[RPBE//r2SCAN+rVV10] amorphous SiO2 slab terminated with OH at an areal density of 4.1 nm⁻², etch step (*O)Si(OH)3 + H2O(g) → *OH + Si(OH)4(g) (H2O breaking the last Si-O back bond; once the site has reacted with 2 H2O), at the Si that starts bonded to O at 1.61, O at 1.61, O at 1.63 and O at 1.65 Å, whose 1.63 Å bond breaks, 1.45 nm² cell (remark: not checked against measurements; one patch of a glass that a learned potential made; one site of one small amorphous model; the surface is metastable, as it has a lower form): pre-reaction adsorption energy (negative = favorable) = -0.40 eV, ΔE (separated reactants → separated products) = 0.15 eV, overall reaction energy at the best site identified (reactants and products both separated) = -0.08 eV, energy change on forming the adsorbed products from the separated reactants = -0.21 eV
[ωB97M-V//r2SCAN+rVV10] Si0.5Ge0.5(100)-(2×1) surface, each dimer atom capped by one Cl, etch step (*Ge)(*GeCl)(*Si)SiCl + HCl(g) → (*GeCl)(*Si)SiCl2 + *GeH (HCl breaking the Si-Ge back bond), 1.22 nm² cell (remark: not checked against measurements; one random arrangement of the alloy): pre-reaction adsorption energy, negative for a bound state = -0.16 eV, product energy with respect to the separated reactants = 0.14 eV
[HSE06-D3(BJ)//r2SCAN+rVV10] H-covered Ge(110), reaction GeH2(g) + H* → GeH3* (insertion in a surface bond) at a surface Ge atom, 1.36 nm² cell (remark: not checked against measurements): adsorption energy prior to reaction, negative for binding = -1.03 eV, E_rxn (product vs. separated reactants) = -2.39 eV
[rev-vdW-DF2//r2SCAN+rVV10] fluorinated wurtzite ZnO(10-10) with 11.9 F/nm², ligand transfer F* + CCl4 → Cl* + CFCl3, which hands Cl to a top Zn atom (originally bonded to 4 F and 1 O), 1.34 nm² cell (remark: not checked against measurements; the surface is metastable, as it has a lower form): pre-reaction adsorption energy, negative for a bound state = -0.35 eV, energy of the adsorbed product state with respect to the separated reactants = -0.27 eV, reaction energy from the separated reactants to the separated products, in the surface's lowest form found = -0.72 eV
[HSE06-D3(BJ)//r2SCAN+rVV10] Cl-terminated Si(100)-(2×1), one Cl per dimer atom, etch step (*Si)SiCl3 + Cl(g) → *Si• + SiCl4(g) (Cl• breaking the last Si-Si back bond; once the site has reacted with 2 Cl2; Ge in place of one of the site's Si neighbours), 1.18 nm² cell (remark: not checked against measurements; includes the strain of a crowded layer; without the halogen atom's spin-orbit coupling): pre-reaction adsorption energy, negative for a bound state = -0.26 eV, ΔE_rxn (separated reactants → separated products) = -4.16 eV, energy of the adsorbed product state with respect to the separated reactants = -4.57 eV
[HSE06-D3(BJ)//r2SCAN+rVV10 with a CCSD(T) cluster correction] β-Si3N4(0001) with surface group densities of 6.0 nm⁻² for NH2 and 6.0 nm⁻² for NH, etch step (*N)2(*NH)Si(OH) + HF(g) → (*N)(*NH)SiF(OH) + *NH (HF breaking the Si-N back bond (to *N)), 1.50 nm² cell (remark: not checked against measurements): pre-reaction adsorption energy (negative = favorable) = -0.65 eV, energy of reaction (infinitely separated reactants to product) = 0.22 eV
[ωB97M-V//r2SCAN+rVV10] hydrogen-covered GaN(000-1), reaction In(CH3)3(g) + H* → In(CH3)2* + CH4(g) (exchange with a surface group; the molecule's C atom bonds to the surface group's H atom, and the rest of the molecule stays on the surface) at a surface N atom, H on three top atoms in four, 1.05 nm² cell (remark: not checked against measurements): adsorption energy prior to reaction, negative for binding = -1.87 eV, ΔE_rxn from the separated reactants to the separated products = -1.28 eV, pre-desorption reaction energy, from separated reactants to adsorbed products = -1.51 eV, E_des (product) = 0.23 eV
[rev-vdW-DF2//r2SCAN+rVV10] stepped 4H-SiC(0001) surface with bilayer steps, H-terminated except at the reaction site, reaction SiHCl3(g) → SiCl3* + H* (dissociative adsorption; SiCl3 goes to the Si atom and H to the C atom) at an atom of a step's edge and a top atom bonded to it (bare C and bare Si), 2.62 nm² cell (remark: not checked against measurements): adsorption energy prior to reaction, negative for binding = -0.58 eV, E_rxn (product vs. separated reactants) = -2.79 eV
[HSE06-D3(BJ)//r2SCAN+rVV10 with a CCSD(T) cluster correction] otherwise H-saturated Si(001)(2×1), reaction Si2H6(g) → SiH3* + SiH3* (dissociative adsorption; SiH3 goes to the Si atom and SiH3 to the Sn atom) at the two atoms of one dimer (bare Si and bare Sn), 2.36 nm² cell (remark: not checked against measurements): adsorption energy prior to reaction, negative for binding = -0.56 eV
[ωB97M-V//r2SCAN+rVV10] bare TiO2-terminated tetragonal SrTiO3(001), etch step *TiF + HF(g) → *TiF-F + H (on 1 O) (HF splitting its H-F bond; once the site has reacted with 1 HF), 1.21 nm² cell (remark: not checked against measurements): pre-reaction adsorption energy, negative for a bound state = -0.95 eV
[r2SCAN+rVV10] clean RuAl(110) slab, etch step SF6(g) → F (on 1 Al) + SF5 (on 2 Ru), where the SF5 is held only through its F, with no bond from its S to the surface (SF6 breaking its S-F bond), 1.00 nm² cell (remark: not checked against measurements; r2SCAN+rVV10's magnetism here may be an artefact): pre-reaction adsorption energy, negative for a bound state = -0.28 eV, product energy with respect to the separated reactants = -2.98 eV
[r2SCAN+rVV10] bare Cu(111), etch step CH3Cl(g) → CH3 (on 3 Cu) + Cl (on 3 Cu) (CH3Cl breaking its C-Cl bond), 0.88 nm² cell (remark: not checked against measurements): pre-reaction adsorption energy, negative for a bound state = -0.44 eV, product energy with respect to the separated reactants = -1.64 eV
[HSE06-D3(BJ)//r2SCAN+rVV10] bare InP(110), reaction Al(CH3)3(g) → Al(CH3)2* + CH3* (dissociative adsorption; Al(CH3)2 goes to the P atom and CH3 to the In atom) at two bonded surface atoms (bare In and bare P), 1.47 nm² cell (remark: not checked against measurements): adsorption energy prior to reaction (negative values indicate binding) = -1.57 eV, energy change on forming the product from the separated reactants = -1.51 eV
[RPBE//r2SCAN+rVV10] otherwise H-covered Si0.25Ge0.75(001)-2×1, strained to the lattice of Si (−3.0%), reaction Si2H6(g) → SiH3* + SiH3* (dissociative adsorption) at the two atoms of one dimer (bare Si and bare Si), 2.36 nm² cell (remark: not checked against measurements; one random arrangement of the alloy): adsorption energy prior to reaction, negative for binding = 0.29 eV, E_rxn (product vs. separated reactants) = -1.76 eV
[r2SCAN+rVV10] bare a-Al2O3 slab, ligand transfer O* + Hhfac → O-H* + hfac*, which hands hfac to a top Al atom (originally bonded to 3 O), 1.11 nm² cell (remark: not checked against measurements; one patch of a glass that a learned potential made): pre-reaction adsorption energy, negative for a bound state = -1.49 eV, product energy with respect to the separated reactants = -2.84 eV, reaction energy (from the separated reactants to the product, in the surface's lowest form found) = -3.15 eV
[RPBE//r2SCAN+rVV10] H-covered 2×2 GaP(001) surface, reaction Zn(CH3)2(g) + H* → ZnCH3* + CH4(g) (exchange with a surface group; the molecule's C atom bonds to the surface group's H atom, and the rest of the molecule stays on the surface) at a surface P atom, one H on each dimer, 1.18 nm² cell (remark: not checked against measurements): adsorption energy prior to reaction, negative for binding = 0.37 eV, ΔE_rxn from the separated reactants to the separated products = -0.97 eV, pre-desorption reaction energy, from separated reactants to adsorbed products = -0.86 eV, E_des (product) = -0.10 eV
[HSE06-D3(BJ)//r2SCAN+rVV10] diamond (111) face with all other surface sites capped by H atoms, reaction H(g) + CH3* → CH2* + H2(g) (abstraction by a radical) at a surface C atom, a neighbouring C bears H, 0.88 nm² cell (remark: not checked against measurements): adsorption energy prior to reaction, negative for binding = -0.03 eV, ΔE_rxn from the separated reactants to the separated products = -0.13 eV, pre-desorption reaction energy, from separated reactants to adsorbed products = -0.19 eV, E_des (product) = 0.06 eV
[rev-vdW-DF2//r2SCAN+rVV10] hydroxylated monoclinic HfO2 (001) slab, 7.6 bridging OH per nm², etch step *Hf + *OH + HI(g) → *Hf-I + H2O(g) (HI turning OH into H2O), 1.06 nm² cell (remark: not checked against measurements): pre-reaction adsorption energy, negative for a bound state = -0.38 eV, ΔE_rxn (separated reactants → separated products) = 0.24 eV, energy of the adsorbed product state with respect to the separated reactants = -0.80 eV, reaction energy of the product desorption step = 1.04 eV
[HSE06-D3(BJ)//r2SCAN+rVV10] unterminated amorphous InGaZnO4, reaction GaMe3 → GaMe2* + Me* (dissociative adsorption), 1.16 nm² cell (remark: not checked against measurements; one patch of a glass that a learned potential made): adsorption energy prior to reaction (negative values indicate binding) = -1.67 eV, energy change on forming the product from the separated reactants = -2.27 eV, reaction energy (from the separated reactants to the product, at the best site found) = -2.92 eV
[RPBE//r2SCAN+rVV10] surface-fluorinated β-Ga2O3(010), 11.6 F nm⁻², ligand transfer F* + SiCl4 → Cl* + SiFCl3, which hands Cl to a top Ga atom (originally bonded to 3 F and 2 O; already with 1 Cl in place of as many F), 1.37 nm² cell (remark: not checked against measurements; the surface is metastable, as it has a lower form): pre-reaction adsorption energy, negative for a bound state = 0.66 eV, ΔE_rxn (separated reactants → separated products) = -0.37 eV, energy of the adsorbed product state with respect to the separated reactants = 0.15 eV, reaction energy of the product desorption step = -0.52 eV
[ωB97M-V//r2SCAN+rVV10] hydroxylated hexagonal La2O3(0001), with 10.0 OH per nm², reaction O-H* + SiMe3(NMe2) → O-SiMe3* + HNMe2 (first ligand exchange), 1.20 nm² cell (remark: not checked against measurements): adsorption energy prior to reaction, negative for binding = -0.79 eV, ΔE_rxn from the separated reactants to the separated products = -1.13 eV, pre-desorption reaction energy, from separated reactants to adsorbed products = -1.78 eV, E_des (product) = 0.65 eV
[RPBE//r2SCAN+rVV10] clean Si(001)-2×1 with a single As atom immediately beneath the site, reaction SiH4(g) → SiH3* + H* (dissociative adsorption) at the two atoms of one dimer (bare Si and bare Si), 2.36 nm² cell (remark: not checked against measurements): adsorption energy prior to reaction, negative for binding = 0.21 eV, E_rxn (product vs. separated reactants) = -1.49 eV
[r2SCAN+rVV10] clean Si(001)-2x1, reaction Si2H6(g) → Si2H5* + H* (dissociative adsorption; Si2H5 goes to the P atom and H to the Si atom) at the two atoms of one dimer (bare Si and bare P), 2.36 nm² cell (remark: not checked against measurements): adsorption energy prior to reaction, negative for binding = -0.56 eV, E_rxn (product vs. separated reactants) = -1.62 eV
[HSE06-D3(BJ)//r2SCAN+rVV10] fluorinated monoclinic ZrO2(-111), with 18.0 F per nm², ligand transfer F* + HI → I* + HF, which hands I to a top Zr atom (originally bonded to 5 F and 3 O), 1.33 nm² cell (remark: not checked against measurements; the starting site has a lower form; the surface is metastable, as it has a lower form): pre-reaction adsorption energy, negative for a bound state = -0.48 eV, ΔE_rxn (separated reactants → separated products) = 0.33 eV, energy of the adsorbed product state with respect to the separated reactants = 0.03 eV, reaction energy of the product desorption step = 0.30 eV